Computed values

Calculations on a vacancy on the Ga sublattice (VGa) in wurtzite GaN (charge -1, spin 1, about Cs symmetry, nucleus: Ga with 4 N at 1.87 to 2.01 Å, 4.68 Å from the atom with the most spin) with HSE yield a ⁶⁹Ga nuclear quadrupole coupling eQV_zz/h of -27.6 MHz, an asymmetry parameter η of 0.43, a spin-up minus spin-down electron count in the atom's Voronoi cell of 0.001 electrons, a PAW-sphere s spin population of the atom of -0.001 electrons and a d-orbital spin population in the atom's PAW sphere of 0.001 electrons.